First-principles data

La3Al2Tl2Sn2 in Cm / optB88-vdW (remark: doubtful: it includes the strain energy of another functional's geometry) / energy of mixing from La3Tl4Sn2 and La3Al4Sn2 in the C2/m structure 43.54 meV/atom